First-principles data

Q: What does r2SCAN+rVV10 give for a surface Pt atom (bonded to 9 Pt, and to 2 C of the adsorbate; 0.2 Å above the adsorbate-free surface's top heavy atom) beside intact adsorbed hexafluoroacetylacetone (enol) on bare Pt(111) slab (adsorbed at an areal density of 0.94/nm²)?
A: The shortest bond length Pt-Pt is 2.72 Å, the longest bond length Pt-Pt is 3.03 Å, the shortest bond length Pt-C (to the adsorbate) is 2.16 Å and the longest bond length Pt-C (to the adsorbate) is 2.24 Å.